Simulation summary

Task: estimate the rev-vdW-DF2 result for an ordered monolayer of the thiol C2H6S (R-SH → RS* + ½ H2, R = ethyl) on adsorbate-free Ir(111) surface (5.24 molecules per nm², 1 per cell) (remark: this kind of calculation missed its lab check; such changes were mostly too negative).
Answer: overlayer-induced change in work function ΔW -2.26 eV